Computed values

compound  symmetry  system  functional  remark  result
InAs  F-43m  Zn_In at the (111) intrinsic stacking fault, charge state -1  PBEsol on rescaled r²SCAN geometries (VASP)  not checked against measurements; uncertain by about 0.005 eV from the potential step across the fault  dopant segregation energy at the site closest to the fault plane, taken from the side of the polar fault with the lower dopant energy, negative values meaning segregation is favored 0.044 eV; dopant segregation energy at the most favorable site near the fault, taken from the side of the polar fault with the lower dopant energy, negative values meaning segregation is favored 0.022 eV
product complex of the gas-phase protolysis NiCp2 + CH3OH → Ni(CH3O)Cp + CpH  -  spin triplet  r²SCAN-D4//ωB97X-D3(BJ)  not checked against measurements  H_rel (298 K, separated reactants as zero) 53.9 kJ mol⁻¹
low quartz (SiO2)  -  Ir at an interstitial site (Ir_i), net spin moment: 0 μB for charge +3, 1 μB for charge +2, metastable defect configuration for charge +2  HISS  an unsure charge correction; this method missed its lab check  (+3/+2) charge transition level above the VBM 0.91 eV; (+3/+2) charge transition level below the CBM 8.06 eV
zinc-blende AlAs  F-43m  W on Al's site  r2SCAN  this charge state isn't settled  closest tungsten–arsenic distance, charge state 0 2.50 angstrom; W off-site displacement, q = 0 0.05 angstrom; closest tungsten–arsenic distance, charge state -1 2.44 angstrom; W off-site displacement, q = -1 0.01 angstrom
gaseous CoH(CO)3  -  name: tricarbonylhydridocobalt  ωB97M-V//ωB97X-D3(BJ)  -  RMS orbital radius of the additional electron in the relaxed negative ion 1.8 angstrom
a free-standing (100) film of 6 cation layers cut from antipolar orthorhombic (Pbca) ZrO2  -  indexed on a 10.1 × 5.3 × 5.1 Å cell, with 1 × (O replaced by 2 F) on each face per 27 Å² cell  PBEsol on r²SCAN+rVV10 geometries  not checked against measurements  E_surf (mean of both faces, relative to the crystal and free HF and H2O at 0 K) 0.3 J m-2; formation energy relative to bulk monoclinic P21/c and gas-phase HF and H2O at 0 K 135.8 meV per cation; energy of the parent bulk crystal relative to the bulk monoclinic (P21/c) phase 41.0 meV per cation; substitution energy per O replaced with 2 F, relative to the clean slab, with HF as reactant and H2O as by-product (negative if exothermic) -2.314 eV; magnitude of the vacuum-level step across the film 0.00 eV
Ir3Mo  P63/mmc  -  HSE06  not checked against measurements  combined area of the spin-up and spin-down Fermi surfaces 32.0 Å⁻²; vF (Fermi-surface average) 6.51 ×10⁵ m/s; g(EF), electronic density of states per atom at the Fermi level 0.475 states/(eV atom)
amorphous multicomponent oxide with In, Ga and Zn cations in a mole ratio of 3:1:2  -  O atom (of a hydroxyl; neighbours Zn at 2.01 Å (which has 4 O), Ga at 2.04 Å (5 O), Zn at 2.23 Å (5 O); H at 0.987 Å; 0.99 Å from the defect) at interstitial H (charge +1; as a hydroxyl; nearest metals In at 2.5 Å, Zn at 2.5 Å, Zn at 2.5 Å, Ga at 2.7 Å and Ga at 3.0 Å)  LAK on r²SCAN geometries  such values missed their lab check; a learned potential made the glass  C_Q (e²qQ/h) of ¹⁷O -5.09 MHz; EFG asymmetry parameter η 0.59
thermal ALD of iridium films on Ir(211) from Ir(CH2CHCH2)3, with H2O as the second reactant  -  doses: 10 Pa for 2 s then 100 Pa for 10 s, with 5 s purges  a mean-field microkinetic model on rev-vdW-DF2 (worse than guessing on published processes)  this model missed its lab check; every site acts as a step edge in the model; the precursor already loosens a ligand as it lands; the model has no sink for the precursor's carbon, so any that stays limits growth; rests on which adsorbates are assumed to crowd each other; the precursor may go on decomposing, so the real window may end far lower; the film may be impure; near this end, growth that counts as self-limited may still rise with the dose  bottom of the ALD process temperature window, scan of 50–400 °C 275 °C
V_O with added N near the a-HfO2/a-InGa3Zn2O8 interface  -  in the amorphous HfO2, 1.0 Å away from interface 1  TASK  one site in one model; a metastable level in HSE06; includes a wider rearrangement of the stack; the same calculation in HSE06 missed its lab check  +3/+2 trap level above the valence band edge of amorphous InGa3Zn2O8 1.99 eV; +2/+1 trap level above the valence band edge of amorphous InGa3Zn2O8 1.26 eV; +1/0 trap level above the valence band edge of amorphous InGa3Zn2O8 1.68 eV
bare C54-TiSi2(001)  -  C atom (bonded to O and W; C-O 1.15 Å, C-W 2.01 Å; one of 2 alike) of intact adsorbed W(CO)6, coverage 0.64 per nm²  r²SCAN on r²SCAN+rVV10 geometries  the thin slab distorts; the surface is metastable, as it has a lower form; at best metastable, as a reacted form is lower  C Bader charge (ground state) 0.85 e; Bader charge on C in the core-hole state, including the charge of the hole 0.21 e; extra electrons in the adsorbate's Bader volumes with the core hole relative to the ground state (overestimate of charge transfer) 0.82; highest minus lowest initial-state C 1s core-level shift (CLS) among like atoms 0.06 eV
4H-SiC  -  Si interstitial (Si_i), M_tot = 1 μ_B at q = +1, M_tot = 0 μ_B at q = 0  DD-r²SCAN  a lower state was found; one charge is never the lowest (negative U)  total mass-weighted distortion ΔQ (+1/0) 0.89 amu^½ Å; largest atomic displacement between the +1 and 0 charge states 0.07 angstrom
aqueous cleavage of the Si-O bond of Si(OH)3-OB(OH)3⁻ (a cluster model of borosilicate glass) by HF with H3O⁺  -  3 extra explicit H2O, [preassociated etchant] = 1 M, associative mechanism  LC-ωPBE-D3(BJ)/SMD//B3LYP-D4  this method missed its lab check  reactant-complex free energy at 25 °C, referenced to the free reactants -31.7 kJ mol⁻¹; G_rel of the 1st TS (forming Si–F bond, 25 °C, zero at separated reactants) 19.2 kJ mol⁻¹; Gibbs energy change from the separated reactants to the first intermediate (adduct) at 25 °C 6.3 kJ mol⁻¹; relative free energy at 25 °C of the adduct formed as the second intermediate, with the sum of the isolated reactants set to zero -3.9 kJ mol⁻¹; Gibbs free energy of TS3 (H transfer) relative to the separated reactants at 25 °C 2.7 kJ mol⁻¹; Gibbs free energy change for forming the third intermediate (adduct) from the isolated reactants at 25 °C -0.1 kJ mol⁻¹
a bilayer of α-In2Se3-type Ga2S3 (fourfold side down) on α-In2Se3-type Ga2S3 (fourfold side up) in AcBbA BcCaB stacking  -  sites lettered from the bottom, anions in capitals  HSE06-D3(BJ) on r²SCAN+rVV10 geometries  not checked against measurements  electrostatic potential offset between vacuum plateaus (top minus bottom) -2.2 mV
clean Cu(111)  -  C atom (bonded to 3 F and C; one of 2 alike) of intact adsorbed hexafluoroacetylacetone (enol), coverage = 1.14/nm2  r²SCAN ΔSCF on r²SCAN+rVV10 geometries  not checked against measurements  core-level C 1s binding-energy shift (relative to C bonded to 3 F and C in gaseous Hhfac, 1.34, 1.34, 1.34 and 1.52 Å from its heavy neighbours, after adding the adsorbate-free surface's work function) -3.01 eV; initial-state part of the C 1s shift (relative to C bonded to 3 F and C in gaseous Hhfac, 1.34, 1.34, 1.34 and 1.52 Å from its heavy neighbours, after adding the adsorbate-free surface's work function) -0.64 eV; final-state (screening) part of the C 1s shift (relative to C bonded to 3 F and C in gaseous Hhfac, 1.34, 1.34, 1.34 and 1.52 Å from its heavy neighbours, after adding the adsorbate-free surface's work function) -2.37 eV
the gas-phase dissociative electron attachment e⁻ + In(SH)3 → In(SH)2 + SH⁻  -  -  r²SCAN-D4//ωB97X-D3(BJ)  not checked against measurements  0 K thermochemical threshold energy 0.73 eV
the Al vacancy on Au-terminated fluorite AuAl2(100)  -  ideal cut, lowest-energy termination  PBEsol  not checked against measurements; its lowest form is 2 × Al vacancy plus Al adatom; a lower form of the defect may exist; this ideal face wouldn't be stable in equilibrium  effective formation energy with chemical potentials set by the stoichiometric bulk crystal at 300 °C 0.37 eV
gaseous chd  -  name: 1,3-cyclohexadiene  ωB97X-D3(BJ)  -  length of the shortest C-H bond 1.094 angstrom; longest C-H bond 1.108 angstrom; minimum bond length d_min(C–C) 1.342 angstrom; max. bond length d(C-C) 1.532 angstrom
bare RuAl(110)  -  N atom (bonded to 2 C and Si, and to Ru of the surface) of intact adsorbed SiMe3(NMe2), coverage 1.00 per nm²  RPBE ΔSCF on r²SCAN+rVV10 geometries  not checked against measurements  N 1s core-electron binding energy shift (ΔCEBE) from N with 2 C and one Si as bonded neighbours in an isolated DMATMS molecule, adsorbate-free work function added 0.23 eV
Ce-doped polar orthorhombic Hf0.5Zr0.5O2 (Pca2₁) with Ce on 6.25% of cation sites  -  ε_biax = +1%, (111) film, one Hf15Zr15Ce2O64 SQS, monodomain, axes: 1 long, 3 along P (P = 0 in fluorite)  r²SCAN+rVV10  not checked against measurements  stiffness matrix element C11 347 GPa; stiffness matrix element C22 386 GPa; stiffness matrix element C33 377 GPa; stiffness matrix element C23 126 GPa; stiffness matrix element C13 102 GPa; stiffness matrix element C12 134 GPa
bare Mo(110)  -  reaction Mo(NMe2)4 → Mo(NMe2)3* + NMe2* (Mo(NMe2)4 = tetrakis(dimethylamido)molybdenum) at a full inhibitor layer of acetic acid (bound by AcOH → C2H3O* + O* + ½ H2; 3.9 per nm²), less one molecule per cell,, 1.54 nm² cell, gas at 10 Pa  transition-state theory on r²SCAN+rVV10  not checked against measurements; each molecule is taken to wait as the bound ion; with estimated vibrations  log10 of the rate constant of the reverse reaction in s⁻¹ at 250 °C 6.1
MgO  Fm-3m  Na on Mg's site next to a vacancy of Mg, in its lowest form at each charge  DD-r²SCAN  not checked against measurements  relaxation volume ΔV_rel of the 0 charge state 7.8 Å^3
gas-phase silylation reaction AlCl3 + SiHCl3 → Al(SiCl3)Cl2 + HCl  -  -  ωB97X-D3(BJ)  -  ΔSr(T = 298 K, P = 1 bar) -3.8 J/(mol K); vibrational zero-point term in ΔrH -6.8 kJ mol⁻¹
amorphous InGaZnO4 generated with a cooling rate of 270 K/ps  -  O atom (bonded to 2 In and 2 Ga; 3.80 Å from the defect) at interstitial H (charge +1; as a hydroxyl; nearest metals Zn at 2.4 Å, Zn at 2.5 Å, Zn at 2.6 Å, Ga at 2.6 Å and In at 2.6 Å)  HSE06 on r²SCAN geometries  such values missed their lab check; a learned potential made the glass  C_Q (e²qQ/h) of ¹⁷O 3.34 MHz